Calculated properties

non-crystalline In-Ga oxide of metal composition In:Ga = 2:1, metal atom (of those within 4 Å) whose 1s level changes most at interstitial H (charge +1) / LAK ΔSCF on r2SCAN geometries (remark: not checked against measurements; a learned potential made the glass; without the cell's charged background, about 0.2 eV higher per unit of positive charge; some sites include a lasting rearrangement of the glass) / In 3d ⟨ΔEb⟩ over 6 In sites (zero at the mean In binding energy of the film without defects) 0.25 eV / lower end of the range of In 3d binding-energy shifts ΔEb at 6 In sites (zero at the In mean of the film without defects) -0.21 eV / XPS binding-energy shift of In 3d from the indium average in the defect-free film (highest value among 6 sites where the probed atom is In) 0.44 eV
bare m-HfO2(001) surface, ordered monolayer of the alcohol C18H38O (R-OH → RO* + H*, R = octadecyl, H* on a surface anion), surface density 3.79 molecules per nm², 1 in each cell / optB88-vdW on rev-vdW-DF2 geometries (remark: not checked against measurements) / ΔE_rxn per molecule (vs uncoated surface + gas, negative if favourable) -4.22 eV
Rh_4 on the (101) surface of α-cristobalite SiO2 bearing 4.9 Cl atoms per nm², minimum-energy configuration found, non-reacted with the surface / rev-vdW-DF2 (remark: the same calculation in r2SCAN+rVV10 missed its lab check; rests on an intact structure that is metastable against reacting with the surface) / energy gain per atom on clustering of isolated adatoms (positive if clustering is favorable) 1.56 eV / dissociation energy for loss of one atom as an isolated adatom 3.25 eV / ΔE per atom relative to bulk metal 2.89 eV / average binding energy per atom of the supported cluster, free-atom reference (positive = bound) 3.22 eV / E_2 + E_2 − EN (adsorbed clusters, N the total number of atoms) 4.03 eV
rock-salt magnesium oxide, hydrogen-nitrogen pair (H_i–N_O), most stable configuration of each charge state / DFT-HSE06 (remark: the pair may not be bound; not checked against measurements) / charge-state transition level (0/−2) referenced to the VBM 6.28 eV / linear pressure coefficient of ε(0/-2) − E_VBM 39 meV/GPa / pressure coefficient of the depth of the (0/-2) charge transition level below the conduction band edge 26 meV/GPa
reaction HCOOH* → HCO* + OH* on Ru(0001) precovered with 1.3 PhEt per nm², 1.59 nm² cell, PhEt: ethylbenzene / r2SCAN+rVV10//rev-vdW-DF2 (remark: the same calculation in rev-vdW-DF2 missed its lab check on clean surfaces' barriers) / transition-state energy relative to the adsorbed reactant 0.13 eV
amorphous multicomponent oxide with In, Ga and Zn cations in a mole ratio of 2:1:1, O atom (bonded to 1 In and 2 Ga; 3.57 Å from the defect) at an O vacancy holding one H (charge +1; as H on metal; the missing O was bonded to 1 In, 1 Ga and 2 Zn; nearest metals In at 1.9 Å, Zn at 2.0 Å, Zn at 2.1 Å, Ga at 2.2 Å and Ga at 3.6 Å) / DFT-r2SCAN (remark: such values missed their lab check; a learned potential made the glass) / C_Q(¹⁷O) 3.97 MHz / ηQ 0.72
zinc-blende InP (F-43m), Ga on P's site, net spin 1 μB at charge -1 and 0 μB at charge -2 / DD-r2SCAN / charge-state transition level (−1/−2) referenced to the VBM 1.12 eV / charge-state transition level (−1/−2) under the CBM 0.36 eV
gas-phase dissociative electron attachment e⁻ + NbMe5 → NbMe4 + CH3⁻ / r2SCAN-D4//ωB97X-D3(BJ) (remark: not checked against measurements) / thermochemical threshold Eth(0 K) 1.97 eV
4H-silicon carbide (P63mc, hexagonal), magnesium substituting for silicon, 4H polytype, charge 0, spin 1, on the quasi-cubic site of Si, about Cs symmetry, nucleus: Mg with 4 C at 2.06 to 2.15 Å, part of the defect, 2.15 Å from the atom with the most spin / DFT-HSE06 (remark: the isotropic part lacks core polarization) / smallest-magnitude principal value of the ²⁵Mg hyperfine tensor 7.72 MHz / ²⁵Mg A-tensor eigenvalue ranked second by absolute value 7.74 MHz / ²⁵Mg principal hyperfine coupling constant of largest magnitude 13.0 MHz
Cl substituting for Si at the (211) twin boundary in C11b MoSi2, substitutional at the most open Si site, one solute per 0.85 nm² / DFT-r2SCAN (remark: not checked against measurements) / impurity segregation energy with respect to a substitutional lattice site in bulk MoSi2 (negative if bound) -1.77 eV
gas-phase dissociation Ir(O2CH)⁻ (rearranged) → Ir⁻ + O2CH / ωB97M-V//ωB97X-D3(BJ) (remark: not checked against measurements; a ground state's spin is unsure) / energy change on dissociation at 0 K 3.82 eV
La2Si2O7 (amorphous), reaction La-O + H2O → La-OH + H-O of one molecule with one La-O bond, single 2.16 Å bond picked for low TS energy, attacked La 6-fold coordinated by O, leaving O 3-fold coordinated by La with its other bonds at 127° and 138° to this one / PBE0-D3(BJ) on r2SCAN+rVV10 geometries (remark: a learned potential made the glass; the attacked bond doesn't fully break) / theoretical product-state energy gap of the cell at the Gamma point 6.91 eV
gaseous SnMe3(dmp), name: (3-dimethylaminopropyl)trimethyltin / binary-encounter-Bethe (BEB) theory on Hartree-Fock orbitals with an ωB97M-V threshold (remark: not checked against measurements) / electron-impact TICS at 10 eV 0.339 Å² / electron-impact TICS at 12 eV 1.39 Å² / electron-impact TICS at 15 eV 3.70 Å² / electron-impact TICS at 20 eV 10.1 Å² / electron-impact TICS at 30 eV 19.4 Å² / electron-impact TICS at 50 eV 26.9 Å²
copper (Fm-3m, cubic), Mn_Cu at the (111) CTB / PBEsol on r2SCAN geometries (remark: not checked against measurements) / E_seg at the site nearest the fault plane, negative for binding 0.013 eV / segregation energy at the lowest-energy site near the fault (negative = bound) -0.005 eV
diffusion of the Co self-interstitial along the Σ11 (113)[1-10] symmetric tilt grain boundary in fluorite CoSi2 / DFT-r2SCAN (remark: not checked against measurements) / diffusion barrier along [1-10] 2.15 eV
otherwise H-covered Si(001)-2×1, reaction SnH4(g) → SnH3* + H* (dissociative adsorption) at the two atoms of one dimer (bare Si and bare Si), 2.36 nm² cell / HSE06-D3(BJ)//r2SCAN+rVV10 (remark: r2SCAN+rVV10 missed its lab check on barriers; a lower path may exist) / barrier height referenced to the adsorbed state 0.00 eV / saddle-point energy relative to the separated reactants -0.68 eV / reverse activation energy 2.14 eV
surface step NH2* + O* → NH* + OH* on the N/Ti-terminated (100) face of TiN / harmonic transition-state theory on rev-vdW-DF2 (remark: this method missed its lab check on barriers) / log₁₀(k1/s⁻¹), forward step, per site with θ = 1 for each adsorbed reactant, T = 200 °C 6.8 / log₁₀(k1/s⁻¹), forward step, per site with θ = 1 for each adsorbed reactant, T = 300 °C 7.7 / log₁₀(k1/s⁻¹), forward step, per site with θ = 1 for each adsorbed reactant, T = 400 °C 8.3 / log10 kb (s⁻¹ per site, unit coverages) at 300 °C 12.7
the reaction cyclo[CH2CH2CH2CHCHCH]* → chd* + H* on Si-terminated C49-TiSi2(021) (axes a < c < b), chd: 1,3-cyclohexadiene / RPBE//rev-vdW-DF2 (remark: not checked against measurements; the surface itself rearranges) / reaction energy E_rxn, non-interacting separate adsorbates 0.11 eV
InGaZnO4 (amorphous, quench rate = 3 K/ps), In atom (bonded to 6 O; 3.23 Å from the defect) at interstitial H (charge +1; as a hydroxyl; nearest metals Ga at 2.3 Å, Ga at 2.4 Å, In at 2.6 Å, Ga at 3.0 Å and Ga at 3.0 Å) / LAK on r2SCAN geometries (remark: such values missed their lab check, which had only other elements; a learned potential made the glass; the sign means little, as η is near 1) / ¹¹⁵In NQCC (C_Q) 236 MHz
polar orthorhombic (Pca21) Hf0.5Zr0.5O2 with Sc on 6.25% of the cation sites and W on 3.12% of the cation sites, cell and ions relaxed to zero stress, single Zr15Hf14Sc2WO64 SQS cell / DFT-PBEsol (remark: not checked against measurements) / one third of the trace of the optical dielectric tensor 5.41
F in place of O at the 180° domain wall on (11-20) in R3c LiNbO3, the Y wall, charge +1, defect at (0.875, 0.25, 0.625) of the non-polar parent's rhombohedral cell, one defect per 82 Å² of wall / PBEsol on r2SCAN+rVV10 geometries (remark: not checked against measurements; uncorrected for its images' field, which can attract the wall) / defect binding energy at the domain wall, where positive values favor binding 0.051 eV / magnitude of the defect energy difference between the two domains 0.001 eV
half-monolayer (2×1) phase of O in triply coordinated sites on Mo(110), surface Mo atom (bonded to H, O and 10 Mo, and to Ge of the adsorbate; 1.1 Å below the adsorbate-free surface's top heavy atom; one of 2 alike) beside reacted GeH4 (split into GeH3 (on Mo) and H (on Mo)), adsorbed at a surface density of 0.89 × 10¹⁴ per cm² / RPBE ΔSCF on r2SCAN+rVV10 geometries (remark: its lab check passed, but had no case like this; other products may be lower) / Mo 3d5/2 core-level binding energy relative to EF (calibrated against one experimental peak) 228.00 eV / Mo 3d5/2 relative binding energy (substrate line set to zero) 0.10 eV
non-crystalline In-Ga oxide of metal composition In:Ga = 3:1, metal with a share of the trapped electrons at an O vacancy (charge 0) / DFT-r2SCAN (remark: such values missed their lab check, which had only other elements; a learned potential made the glass; some sites may ionize in a larger cell; some sites aren't minima in HSE06; some sites include a lasting rearrangement of the glass) / mean magnitude of the ¹¹⁵In quadrupolar coupling constant C_Q over the 5 sites coordinated by 5 O 188 MHz
As vacancy close to the interface between Al2O3 and the cation-terminated (001) surface of In0.5Ga0.5As, in the In0.5Ga0.5As slab, 7.9 Å away from its lower cation-terminated (001) boundary with Al2O3 (interface no. 2), bonded neighbours 2 Ga and 2 In / DFT-HSE06 (remark: one site in one model; this method missed its lab check) / 115In isotropic hyperfine interaction at the main spin-bearing atom, charge state -2 2019.9 MHz
amorphous multicomponent oxide with In, Ga and Zn cations in a mole ratio of 1:4:1, O atom (bonded to 2 Ga and 1 Zn at 1.82 to 1.96 Å), no defects, quench #1 / DFT-r2SCAN (remark: such values missed their lab check; a learned potential made the glass) / C_Q(¹⁷O) 5.40 MHz / ηQ 0.17
CHCHCHC adsorbed on I-precovered Rh(111) with 3.0 I atoms per nm², surface cell area 1.01 nm² / optB88-vdW//rev-vdW-DF2 (remark: the same calculation in rev-vdW-DF2 missed its lab check on clean surfaces) / formation energy w.r.t. CH4(g) + H2(g) 4.03 eV / coverage-induced change in adsorption energy from the clean surface (positive if weaker) 0.15 eV
hydroxylated m-ZrO2(-111) with 4.5 bridging OH/nm², reaction Ru(tmm)(CO)3 → Ru(tmm)(CO)2* + CO (Ru(tmm)(CO)3 = tricarbonyl(trimethylenemethane)ruthenium) at a full inhibitor layer of acetylacetone (enol) (bound by Hacac + OH* → C5H7O2* + H2O; 3.0 per nm²), less one molecule per cell,, 1.33 nm² supercell / ωB97M-V//r2SCAN+rVV10 (remark: not checked against measurements; a spectator ligand has slipped on or left its metal; the reference layer relaxed to a lower form) / ETS − E(separated reactants) 1.28 eV / surface reaction barrier starting from the adsorbed state 1.96 eV / ΔE‡ shift of the TS level by the inhibitor (inhibited − uninhibited, best site on each) 0.60 eV / ΔE, separated reactants → adsorbed products 0.81 eV / energy of the separated products relative to the separated reactants 1.01 eV
third transition state in the aqueous cleavage of the Si-N bond of SiF-NH at a corner of the cage Si4(NH)6, whose other corners bear H (a cluster model of silicon nitride) by F⁻, 3 further explicit waters, etchant at 1 mol/L, associative path; at this point: Si-N breaks / ωB97M-V/SMD//B3LYP-D4 / WBI(Si–N_leaving) 0.19 / IAO net charge q(Si) of the central atom 1.90 e / IAO partial charge of the leaving nitrogen atom -0.99 e
niobium (Im-3m, cubic), niobium-vacancy-assisted migration of niobium-site rhenium, path: the lowest for long-range travel / DFT-r2SCAN (remark: the same calculation in PBEsol missed its lab check) / volume of migration, defined as +∂Em/∂p -0.2 Å^3 / dE_m/dε for in-plane biaxial strain, (110) plane (ε > 0 in tension, min. over orientations) -50 meV/% / maximum ∂Em/∂ε_biax over orientations, (110) plane, tensile strain positive 52 meV/% / strain sensitivity of the diffusion (migration) barrier, ∂Em/∂ε, uniaxial stress along [100], tension positive 1 meV/%
addition reaction WO2Cl2 + HCl → WO(OH)Cl3 in the gas phase / ωB97X-D3(BJ) / q(W) (Hirshfeld, reactant 1) 0.78 e / second reactant's reacting H–Cl bond length 1.28 angstrom / second-reactant Mayer bond order for the H–Cl bond that undergoes reaction 0.99
bare Al2O3(0001) (α phase), reaction H2S → SH* + H* (dissociative adsorption), 1.37 nm² surface cell / r2SCAN+rVV10 (remark: this method missed its lab check on barriers) / barrier height referenced to the adsorbed state 0.05 eV / saddle-point energy relative to the separated reactants -0.95 eV / reverse activation energy 0.52 eV
polar orthorhombic (Pca21) ZrO2 with Ti on 12.5% of the cation sites, (001)-oriented film at 0% biaxial strain, single Zr28Ti4O64 special quasirandom structure / r2SCAN+rVV10 (remark: not checked against measurements) / mean static dielectric constant at fixed strain 31.1 / out-of-plane static dielectric constant at fixed strain 36.3 / one third of the trace of the optical dielectric tensor 5.27 / static dielectric constant along the long a axis at fixed strain 23.8 / strain-clamped static dielectric constant εbb 33.3 / static dielectric constant parallel to the polarization axis c at constant strain 36.3